Simulation summary

[r2SCAN] Co4AcYB4 [P4/mmm]: closest Co–B contact distance = 1.97 Å, closest Y–B contact distance = 2.91 Å, closest Ac–B contact distance = 3.15 Å
[r2SCAN] CuLa2Si [Amm2]: incompressibility = 52 GPa